Calculated properties

At the r²SCAN-D4//ωB97X-D3(BJ) level, the gas-phase dissociative electron attachment e⁻ + ZnMe(vinyl) → ZnMe⁻ + C2H3 (remark: not checked against measurements) shows a thermochemical threshold energy at 0 K of 2.52 eV.

According to CCSD(T)//ωB97X-D3(BJ), the gas-phase dissociative ionization e⁻ + AlH(OMe) → AlH⁺ + OCH3 + 2 e⁻ (remark: not checked against measurements) has a thermochemical threshold energy at 0 K of 11.73 eV.